Simulation summary

- unsupported w-ZnO(0001) film (P6_3mc, 7 cation layers), 2×2 cell, 2 OH⁻ on the positive face and 2 H⁺ on the negative face, 1 Be substituting Zn per 36 Å² cell, dopants in the outermost cation layer of the positive face: r²SCAN on r²SCAN+rVV10 geometries (remark: the same calculation in r2SCAN+rVV10 missed its lab check) energy change on moving Be from the film's middle to the site, negative if favorable -0.220 eV per Be